DFT results

## Nb1 O8 Ti2 W1 (Cm, monoclinic)
DFT-PBEsol results
volume: 11.6 Å³/atom

## Bi1 Ge1 Sb1 Se4, 2D sheet
MS2 results
remark: doubtful
ionization energy: 5.70 eV

## In1 P2 Rb1 Sr1 (P4̄m2, tetragonal)
PET-MAD-S 1.6 (machine-learned potential) results
volume: 37.4 Å³/atom

## ordered Mg₀.₅Cd₁.₅CuO₃ (P3m1, trigonal), ε_biax = +0.8% in the (0001) plane
PET-OMat-S (machine-learned potential) results
volume: 14.1 Å³/atom

## Rh2Cu3Al3 (P-6m2)
SevenNet-l3i5 (machine-learned potential) results
shear modulus (Hill average): 28.05 GPa
Young's modulus (Hill average): 78.76 GPa
elastic constant C11: 195.3 GPa
elastic constant C12: 137.7 GPa
elastic constant C13: 84.55 GPa
elastic constant C33: 230.4 GPa

## Nb1 Si6 Ta2 (C222, orthorhombic)
SCAN results
remark: doubtful: it includes the strain energy of another functional's geometry
formation energy: -0.45 eV/atom

## Ta2O5 (Pmmn)
DFT-PBEsol results
lowest optical phonon at the zone centre (negative if imaginary): 15.37 cm⁻¹
mean electronic relative permittivity: 5.486
long-wavelength refractive index (mean over directions): 2.342
experimental value: Ta2O5 (phase not stated): electronic permittivity 4.84 (refractive index squared), refractive index 2.28 (at 400 nm)

## aluminum oxide chloride (Pmmn, orthorhombic), -2% strain applied along the [100] axis
r2SCAN+rVV10 results
energy relative to the unstrained cell: 4.062 meV/atom
uniaxial stress, positive in tension: -4.339 GPa

## HfP2S6 (Fdd2)
DFT-r2SCAN results
lattice constant a: 7.967 Å
lattice constant b: 11.43 Å
lattice constant c: 21.67 Å
density: 2.913 g/cm³
mean distance to the nearest neighbour: 2.077 Å
shortest distance from S to its first shell of neighbours: 2.013 Å

## barium lithium fluoride (Pm3̄m, cubic), applied [110]–[001] shear of +4.5%
DFT (LDA) results
energy relative to the unstrained cell: 4.223 meV/atom
shear stress: 2.553 GPa

## Ga1 Mn1 Ni2 Sn1 (Pnma, orthorhombic)
DFT-PBE results
largest spin moment on one atom: 3.180 μB

## Ge1 O4 Ru1 (Cmmm, orthorhombic)
SevenNet-l3i5 (machine-learned potential) results
volume: 10.4 Å³/atom